methylated a-SiO₂ (SiOCH model) with 2.8 Si-CH₃ and 1.4 OH per nm², reaction OH* + pyrrole → NC4H4* + H2O, 10 Pa gas pressure, 1.45 nm² cell; transition-state theory on HSE06-D3(BJ)//r2SCAN+rVV10 (remark: not checked against measurements; one patch of a glass that a learned potential made; the slab may have a lower form); Ea for desorption of the gaseous product (Arrhenius, 250 °C) 0.22 eV; log10 k in s⁻¹ for the product desorption step at 250 °C 12.5
a-Al₂O₃ with an OH site density of 7.2 sites/nm², reaction [C5H7O2]* + Mo(cht)(CO)3 → [C5H7O2]Mo(cht)(CO)2* + CO (Mo(cht)(CO)3 = tricarbonyl(cycloheptatriene)molybdenum) at a full inhibitor layer of acetylacetone (enol) (bound by Hacac + OH* → C5H7O2* + H2O; 3.6 per nm²), 10 Pa gas pressure, 1.11 nm² cell; transition-state theory on optB88-vdW//r2SCAN+rVV10 (remark: not checked against measurements; one patch of a glass that a learned potential made; the separated products may be too high; the slab has a lower form; with estimated vibrations); Ea for desorption of the gaseous product (Arrhenius, 250 °C) 0.50 eV; log10 k in s⁻¹ for the product desorption step at 250 °C 9.5
beta-Si₃N₄ (0001) with 6.0 OH and 6.0 NH groups per nm², reaction O-H* + HfCl4 → O-HfCl3* + HCl, 10 Pa gas pressure, 1.50 nm² cell; transition-state theory on rev-vdW-DF2//r2SCAN+rVV10 (remark: not checked against measurements; the slab has a lower form); Ea for desorption of the gaseous product (Arrhenius, 250 °C) 0.27 eV; log10 k in s⁻¹ for the product desorption step at 250 °C 12.1
a-HfO₂ with an OH site density of 6.7 sites/nm², reaction O-H* + Ta(NMe2)5 → O-Ta(NMe2)4* + HNMe2 (Ta(NMe2)5 = pentakis(dimethylamido)tantalum), 10 Pa gas pressure, 1.19 nm² cell; transition-state theory on optB88-vdW//r2SCAN+rVV10 (remark: not checked against measurements; a lower, reacted state exists; an upper limit; one patch of a glass that a learned potential made); Ea for desorption of the gaseous product (Arrhenius, 250 °C) 0.65 eV; log10 k in s⁻¹ for the product desorption step at 250 °C 12.3